Computed values

We ran DFT-r2SCAN on NiAs-type CrSb (+1% [11-20] uniaxial strain) and found that its average DOS within approximately ±0.2 eV of the Fermi level is 0.420 states/eV per atom, its avg. Fermi velocity vF is 5.044 10⁵ m/s, its spin polarization ratio near the Fermi energy is 71.03 % and its largest on-site spin moment is 3.346 Bohr magnetons. In the lab, unstrained CrSb (hexagonal, P63/mmc) shows an ordered moment of 2.7 μB (for Cr, neutron diffraction).
We ran DFT-PBEsol on Cd2SSe in Cm and found that its harmonic average of the effective mass of holes over crystal directions is 0.237 mₑ.
When orthorhombic RuB2 (+1.6% equibiaxial strain in (001)) is calculated with DFT-r2SCAN (remark: without LO-TO splitting), the maximum zone-center phonon frequency (no LO-TO splitting) is 774 cm-1.
When WTaN2 in P3m1, #156 (+4.5% biaxial strain parallel to (0001), zero out-of-plane strain) is calculated with DFT-PBE, the average nearest-neighbor distance is 2.015 angstrom, the minimum first-shell coordination distance d_min of Ta is 2.025 angstrom and the longest Ta bond length in the first coordination shell is 2.128 angstrom.
When V2CuO6 in P-1, #2 is calculated with DFT-PBEsol, the average volume per atom is 12.5 Å³/atom.
We ran SevenNet-0 (machine-learned potential) on Nb2LiKSe4 in P-3m1, #164 (+2% [11-20] uniaxial strain) and found that its average volume per atom is 21.0 Å³/atom.
When ZrHfSr2O6 in P4/mmm, #123 (using the Sr2HfTiO6 cell parameters) is calculated with r2SCAN+rVV10, the calculated smallest direct gap is 4.327 eV.
When a sheet of Ga2BiSb3Te9 is calculated with revTPSS (remark: doubtful), the electron affinity (EA) is 4.73 eV.
We ran r2SCAN+D3(BJ) on MoW2SnS8 in P3m1, #156 and found that its average volume per atom is 19.0 Å³/atom.
When Pb7S4Se3 in R-3m, #166 is calculated with DFT-PBE, the G_VRH is 30.03 GPa, the VRH Young's modulus is 75.19 GPa, the elastic constant C11 is 88.26 GPa, the elastic constant C12 is 26.20 GPa and the elastic constant C13 is 37.12 GPa.
We ran r2SCAN+rVV10 on BiSb in Fm-3m, #225 (remark: doubtful: it includes the strain energy of another functional's geometry) and found that its formation enthalpy is 0.05 eV per atom.
When GaInCdO4 in Imma, #74 (-2.25% equibiaxial strain in (100)) is calculated with DFT-PBE, the calculated Eg is 1.10 eV.